Calculated properties

formula, case, theory, remark, calculated E_gap (counting any defect levels) [eV]
"charge-compensated Cd-doped HfO2, space group Pbcn (No. 60), 6.25% cation-site doping, 3.12% of O sites vacant", "fully relaxed, single Hf30Cd2O62 SQS", PBEsol, not checked against measurements, 3.1